First-principles data

According to r²SCAN, YNiC2 (#9) has a D_calc of 5.87 g/cm^3, a decomposition energy ΔE_d (compound minus competing phases) of 27 meV/atom, a cohesive energy (E_coh) of 6.41 eV/atom and a DOS at the Fermi level of 0.24 per eV per atom.
According to r²SCAN, Gd4Ni3Ru3Ga2 (C2/m) has a maximum atomic magnetic moment μ_max of 7.14 Bohr magnetons, a saturation magnetisation μ_0M_s of 1.59 T and an abs(P(E_F)) of 25 %.
According to r²SCAN+U, NiOsO3(OH) (Cc) has a D_calc of 8.00 g/cm^3 and a decomposition energy ΔE_d (compound minus competing phases) of 16 meV/atom.
According to r²SCANh, Ca2SiSe4 (Pnma) has a calculated smallest direct band-gap energy E_g,dir of 3.50 eV, a D_calc of 3.55 g/cm^3 and a decomposition energy ΔE_d (compound minus competing phases) of -7 meV/atom.
At the r²SCAN level, Na3Cu2As2 (#6) shows a heat of formation of -0.28 eV/atom.
At the G₀W₀@r²SCAN level, LiSrCl3 (P63/m) shows a lowest direct QP gap from one-shot GW starting from r2SCAN of 8.44 eV and an energy difference between the lowest direct and fundamental quasiparticle gaps (G₀W₀, r²SCAN starting point) of 0.00 eV.
At the r²SCAN level, CoAsP2 (#71) shows a volume of 15.2 Å3/atom.
According to HSE06, K2LiCoH6 (#225) has a calculated smallest direct band-gap energy E_g,dir of 4.11 eV and a D_calc of 2.23 g/cm^3.